formula; space group; case; method; result
SnAl4GeSi2O14; Cm, monoclinic; -; DFT-PBE; "ρ 3.931 g/cc; average nearest-neighbour interatomic distance 1.734 Å; a-axis lattice constant 10.11 Å; unit-cell parameter b 7.832 Å; length of lattice vector c 6.472 Å; conventional unit-cell parameter β 107.2 degrees"
InAl2Sb3; P3m1; (11-20) surface, 4.5 Å film; PBEsol+D3; ionisation energy 5.0 eV